DFT results

1. Al₇P₄Sb₃ (R3, #146): MS-B86bl theoretical widest gap near the Fermi level 1.524 eV, theoretical gap between filled and empty levels 1.524 eV
2. stannite Cu₂HgSnSe₄ (I-42m, #121), Zr_Cu defect, 10% Zr-doped: HSE (remark: doubtful) theoretical widest gap near the Fermi level 0.321 eV, theoretical gap between filled and empty levels 0.000 eV [lab value: undoped Cu2HgSnSe4 (stannite, I-42m): band gap = 0.17 eV (300 K, direct)]